Formula	Space group	System	Theory	ΔE_f [eV]
gallium aluminum nitride GaAlN2	P3m1	neutral N monovacancy (V_N) (next to 3 Al and 1 Ga), 36-atom cell, μ_i = μ_i(pure element)	DFT-PBE	5.2